First-principles data

| compound | case | functional | mean bond length of Zn [Å] |
|---|---|---|---|
| wurtzite ZnO with 16.7% Li and 16.7% In on the cation sublattice | stress-free, one quasi-random Zn32Li8In8O48 cell | r2SCAN+rVV10 | 1.965 |